{"formula": "PtSSe", "sg": "P-3m1, no. 164", "case": "ultrathin sheet, 4 layers", "xc": "r2SCAN+D3(BJ)", "calculated smallest valence-to-conduction band gap at the same k-point [eV]": 1.049}
{"formula": "Cu5In (10-10) surface", "sg": "P-62m, no. 189", "case": "15.9 Å film", "xc": "HSE06", "density of electronic states g(E) within roughly 0.2 eV on either side of the Fermi level [states/eV per atom]": 0.247}
{"formula": "ZrPdNiSn", "sg": "F-43m, no. 216", "case": "v_Sn^{0}, 32-atom cell", "xc": "HSE06", "density of electronic states g(E) within roughly 0.4 eV on either side of the Fermi level [states/eV per atom]": 0.348}
{"formula": "CaSb", "sg": "P-62m", "case": "Cd substituting for Sb (site 2 of 2), 1 in 18", "xc": "rMS-RPBEl", "calculated E_gap (HOMO-LUMO) [eV]": 0.000}
{"formula": "α-Na2UO4 (100) surface", "case": "8.5 Å film", "xc": "HISS+SOC", "remark": "doubtful: the k-points may have missed a band edge, or a crossing of bands", "electron affinity [eV]": 2.97}
{"formula": "WC-type HfS", "sg": "P-6m2", "case": "(11-20) surface, 8.4 Å film", "xc": "TASK", "work function Φ [eV]": 2.99}
{"formula": "Pt8Ag (0001) surface", "sg": "P-31m, no. 162", "case": "13.6 Å film", "xc": "HSE06", "remark": "doubtful: it includes the strain energy of another functional's geometry", "γ_surf [J/m²]": 1.54}
{"formula": "ZnSiN2", "sg": "R3m", "case": "neutral Zn interstitial, 28-atom cell", "xc": "r2SCAN+D3(BJ)", "remark": "doubtful: the result may have an error that comes from the set-up or the analysis", "greatest distance moved by any host atom [Å]": 1.690}